Br3Co in C2/m by r2SCAN+rVV10 => mean distance from the Br site to its 2 nearest neighbours 2.391 Å
FeO2Br in C2/m by DFT-r2SCAN => mean distance from the Br site to its 2 nearest neighbours 2.061 Å